First-principles data

crystal	symmetry	case	method	result
Ta9Ir8AuGa2Ge7	Imm2	-	r2SCAN meta-GGA	highest principal lattice thermal conductivity (LTC) at 300 K from an r2SCAN phonon BTE calculation 23.97 W/mK
antimony telluride	Pnma	temperature: 300	r2SCAN+rVV10	highest principal lattice thermal conductivity (LTC) at 300 K from an r2SCAN phonon BTE calculation 1.65 W/mK; κ_L (avg., isotopically pure, 300 K, r2SCAN-BTE) 0.90 W/mK; four-phonon contribution to the total scattering rate of heat-carrying phonons at 300 K (BTE, r2SCAN) 7.9 %; r2SCAN BTE mean free path Λ_50 at 50% thermal conductivity accumulation at 300 K 16.0 nm
ScSbO4	Cmmm	temperature: 300	r2SCAN meta-GGA	highest principal lattice thermal conductivity (LTC) at 300 K from an r2SCAN phonon BTE calculation 52.52 W/mK; κ_L (avg., isotopically pure, 300 K, r2SCAN-BTE) 34.62 W/mK; four-phonon contribution to the total scattering rate of heat-carrying phonons at 300 K (BTE, r2SCAN) 3.6 %; r2SCAN BTE mean free path Λ_50 at 50% thermal conductivity accumulation at 300 K 66.0 nm; BTE-calculated LTC along the a axis at 300 K using r2SCAN 20.12 W/mK; κ_L along b at 300 K (r2SCAN, phonon BTE) 30.65 W/mK
CO2	I-42d	temperature: 300	r2SCAN meta-GGA	highest principal lattice thermal conductivity (LTC) at 300 K from an r2SCAN phonon BTE calculation 132.45 W/mK; κ_L (avg., isotopically pure, 300 K, r2SCAN-BTE) 128.27 W/mK; four-phonon contribution to the total scattering rate of heat-carrying phonons at 300 K (BTE, r2SCAN) 1.8 %; r2SCAN BTE mean free path Λ_50 at 50% thermal conductivity accumulation at 300 K 108.9 nm; BTE-calculated LTC along the a axis at 300 K using r2SCAN 125.17 W/mK; κ_L along b at 300 K (r2SCAN, phonon BTE) 125.17 W/mK